* Si(001)-2x1:Cl, reaction SiH4(g) + Cl* → H* + SiH3Cl(g) (exchange with a surface group; the two bonds swap partners) at a surface Ge atom next to Ge, lateral cell area of 2.36 nm²: ωB97M-V//r2SCAN+rVV10 (remark: not checked against measurements) adsorption energy before reaction, E(adsorbed) − E(separated) -0.16 eV
* bare AlN(10-10), etch step *NH + HF(g) → F (on 1 Al) + *NH-H (HF splitting its H-F bond; once the site has reacted with 1 HF), 0.93 nm² cell: r2SCAN+rVV10 (remark: not checked against measurements) E_ads of the reactant prior to reaction (more negative = stronger binding) -1.51 eV, ΔE from the separated reactants to the product -2.66 eV
* hydroxylated α-quartz SiO2(0001) surface with a geminal silanol density of 9.7 OH/nm², etch step (*O)2SiF2 + HCl(g) → (*O)SiClF2 + *OH (HCl breaking the Si-O back bond), A = 1.44 nm² per surface cell: rev-vdW-DF2//r2SCAN+rVV10 (remark: not checked against measurements) E_ads of the reactant prior to reaction (more negative = stronger binding) -0.49 eV, ΔE from the separated reactants to the product 0.74 eV, product energy relative to the isolated reactants, at the most favourable site found 0.25 eV
* clean Si(001)-2×1, strained by +3.0% in its plane, reaction SiHCl3(g) → SiHCl2* + Cl* (dissociative adsorption; the two halves go to the two atoms of one dimer) at whichever two nearby dimer atoms give the lowest path (bare Si and bare Si), 2.51 nm² cell: rev-vdW-DF2//r2SCAN+rVV10 (remark: not checked against measurements) adsorption energy before reaction, E(adsorbed) − E(separated) -0.38 eV, ΔE_rxn from the separated reactants to the product -2.33 eV